First-principles data

Within PBEsol+U+SOC, O2SSm2 [P-3m1] is found to have a largest spin moment on one atom of 4.872 μB and a largest orbital moment on one atom, in size of 2.721 μB.
A (11-20)-oriented surface of cesium scandium manganese bromide (CsScMnBr6) [P312] (10.2-Å-thick slab) was studied in r2SCAN, where its largest spin moment on one atom equals 4.595 μB.
A neutral vacant zinc site (site 4 of 5) in MgSSe7Zn7 [Cm] (supercell of 32 atoms) was studied in HLE17, where its largest spin moment on one atom equals 0.355 μB.
Within LDA, Bi2Br2MgMnS4 [C2/m] (remark: not the ground state) is found to have a largest spin moment on one atom of 4.197 μB.